crystal, system, functional, remark, mean ICOHP per O–Ir bond for added O coordinated to 3 Ir and lying more than 0.6 Å below at least one of them [eV], mean O–Ir bond index ICOBI for added O located more than 0.6 Å below the topmost of its 3 bonded Ir
"O-covered Ir(100) at a coverage of 27.2 O atoms/nm², starting from the clean surface", 1.18 nm^2 surface supercell, r2SCAN+rVV10, "a rebuilt layer, which a real surface needn't reach; from a provisional projection", -4.06, 0.46